DFT results

interstitial H near the interface of orthorhombic Hf0.5Zr0.5O2(100) on amorphous SiO2, 1.4 Å into the amorphous SiO2 from interface 2, bonded to 1 O at charge +1, bonded to 1 Hf + 1 Zr at charge -1 by TASK (remark: one site in one model; shallow levels aren't counted; its depth differs with its charge) => lowest-energy charge state with the Fermi level at the valence-band maximum of orthorhombic Hf₀.₅Zr₀.₅O₂ 1 e, lowest-formation-energy charge state at the CBM of orthorhombic Hf₀.₅Zr₀.₅O₂ -1 e